Calculated properties

crystal & system & functional & electron affinity [eV] \\
\hline
S$_2$Sb$_2$Te & 2D slab & r2SCAN+D3(BJ) & 4.79 \\